Computed values

1. BrI3Mg4Se2 (Cm, no. 8): evGW0@r2SCAN calculated VBM–CBM gap 4.32 eV
2. MoN2Nb3 (P3m1, no. 156): HSE06 hybrid DFT calculated VBM–CBM gap 0.00 eV
3. C28H20N2O2S2 (P21/c, no. 14), pressure: 0.5 GPa: DD-r2SCANH calculated VBM–CBM gap 2.50 eV
4. Ge3Si (P3m1, no. 156): HSEsol calculated VBM–CBM gap 0.73 eV
5. Cr2CuN (Pmmn, no. 59): HSE06 hybrid DFT calculated VBM–CBM gap 0.00 eV
6. C46H54Si2 (P-1), at 2 GPa: rVV10 calculated VBM–CBM gap 1.04 eV
7. ClF3Na2Pd (Amm2, no. 38): r2SCAN meta-GGA calculated VBM–CBM gap 0.91 eV
8. Mg2PbSe2Te (Cmc21, no. 36), fixed Mg2CdSe2Te cell: DFT (PBEsol) calculated VBM–CBM gap 1.53 eV